First-principles data

1. an extra Ge atom in amorphous SiOₓ with x = 1.5, mean over cells' lowest sites: PBEsol on r2SCAN geometries (remark: not checked against measurements; the glass is a bond-switching model; charge or spin leaves the guest in some cells) (+1/0) CTL above the VBM 0.20 eV
2. one extra Fe atom in 7% F fluorosilicate glass (SiOF), mean over cells' lowest sites: DD-PBE0 on r2SCAN geometries (remark: not checked against measurements; the glass is a bond-switching model) (+3/+2) CTL above the VBM 0.52 eV, (+2/+1) CTL above the VBM 5.99 eV, (+1/0) CTL above the VBM 6.53 eV, (0/−1) CTL above the VBM 8.96 eV
3. F-for-S substitution in suspended single-layer SnS with puckered (phosphorene-like) structure: rev-vdW-DF2 (remark: such values missed their lab check) (−1/−2) CTL above the VBM 2.08 eV, (−1/−2) CTL below the CBM -0.57 eV, (-1/-2) charge transition level relative to the vacuum level -2.71 eV, (+1/−1) CTL above the VBM 1.26 eV, (+1/−1) CTL below the CBM 0.25 eV, (+1/-1) charge transition level relative to the vacuum level -3.53 eV
4. monoclinic HfO2 [P21/c], Nb on Hf's site next to Si on Hf's site, net spin 2 μB at charge -1 and 1 μB at charge -2, in a metastable form at charge -2: HISS (remark: this method missed its lab check) (−1/−2) CTL above the VBM 6.31 eV, (−1/−2) CTL below the CBM 0.27 eV
5. zinc-blende CdTe [F-43m], vacancy of Te next to interstitial H, in its lowest form at each charge: r²SCAN (remark: not checked against measurements) (+1/−1) CTL above the VBM 1.10 eV, shift per unit pressure of the (+1/-1) defect level measured from the valence band edge, ET − EV -127 meV/GPa, rate of change with pressure of EC − ET for the (+1/-1) level 207 meV/GPa
6. an extra Mo atom in amorphous Zr2Al2O7, mean over cells' lowest sites: PBEsol on r2SCAN geometries (remark: not checked against measurements; a learned potential made the glass) (+5/+4) CTL above the VBM 1.30 eV, (+3/+1) CTL above the VBM 2.60 eV
7. orthorhombic antimony sulfide, nitrogen interstitial: r2SCAN+rVV10 with HSE06 band edges (remark: a lower state may be missing) (+3/0) CTL above the VBM 0.56 eV, (+3/0) CTL below the CBM 1.27 eV, (0/−1) CTL above the VBM 0.57 eV, (0/−1) CTL below the CBM 1.26 eV, (−1/−3) CTL above the VBM 1.31 eV, (−1/−3) CTL below the CBM 0.51 eV
8. Si2CN4 [Aea2], Ir on Si's site: r2SCAN with HSE06 band edges (remark: spin-orbit coupling matters here, and is left out; less sure for a partly filled d or f shell; the host's gap may be too narrow) (+1/0) CTL above the VBM 1.54 eV, (+1/0) CTL below the CBM 4.23 eV, (0/−1) CTL above the VBM 2.74 eV, (0/−1) CTL below the CBM 3.04 eV, (−1/−2) CTL above the VBM 4.18 eV, (−1/−2) CTL below the CBM 1.59 eV
9. zinc-blende ZnS [F-43m], Ti on Zn's site, in its lowest form at each charge: HSE (remark: not checked against measurements) (+1/0) CTL above the VBM 1.88 eV, shift per unit pressure of the (+1/0) defect level measured from the valence band edge, ET − EV -5 meV/GPa, rate of change with pressure of EC − ET for the (+1/0) level 68 meV/GPa
10. extra germanium atom in H-free silicon oxycarbide glass containing 9% C, mean over cells' lowest sites: DD-PBE0 on r2SCAN geometries (remark: not checked against measurements; the glass is a bond-switching model; a charge between them is left out, as it didn't stay on the guest) (+2/0) CTL above the VBM 3.65 eV
11. diamond-cubic Ge [Fd-3m], As on Ge's site next to Bi on Ge's site, net spin 1 μB at charge +1 and 0 μB at charge 0: DD-r2SCAN (remark: one charge is never the lowest (negative U); it has rearranged away from the named sites) (+1/0) CTL above the VBM 0.19 eV, (+1/0) CTL below the CBM 0.52 eV
12. ordered Hf₀.₅Zr₀.₅O₂ [No. 7], pair made of a silicon atom occupying a hafnium lattice site and an oxygen vacancy defect, on the O site with 2 Hf + 1 Zr neighbours at a mean 2.11 Å, net spin 1 μB at charge -1 and 0 μB at charge -2: HSE (remark: it has rearranged away from the named sites) (−1/−2) CTL above the VBM 4.80 eV, (−1/−2) CTL below the CBM 0.82 eV
13. 1T-hafnium disulphide, nickel interstitial: HSE (remark: a lower state may be missing; less sure for a partly filled d or f shell; a charge may not be stable; this method missed its lab check) (+2/+1) CTL above the VBM 1.27 eV, (+2/+1) CTL below the CBM 0.60 eV, (+1/0) CTL above the VBM 1.35 eV, (+1/0) CTL below the CBM 0.51 eV
14. B1 magnesia, pair made of a nitrogen atom occupying an oxygen lattice site and a nitrogen atom occupying an oxygen lattice site, in its lowest form at each charge: DD-r2SCAN (remark: not checked against measurements) (+2/−1) CTL above the VBM 3.36 eV, shift per unit pressure of the (+2/-1) defect level measured from the valence band edge, ET − EV -14 meV/GPa, rate of change with pressure of EC − ET for the (+2/-1) level 79 meV/GPa
15. zincblende gallium(III) arsenide, titanium interstitial, net spin 2 μB at charge +2 and 3 μB at charge +1: r²SCAN (remark: this method missed its lab check) (+2/+1) CTL above the VBM 0.31 eV, (+2/+1) CTL below the CBM 0.65 eV
16. zincblende gallium(III) phosphide, manganese interstitial: HSE (remark: a lower state may be missing; less sure for a partly filled d or f shell; this method missed its lab check) (+2/+1) CTL above the VBM 1.26 eV, (+2/+1) CTL below the CBM 1.00 eV, (+1/0) CTL above the VBM 1.92 eV, (+1/0) CTL below the CBM 0.34 eV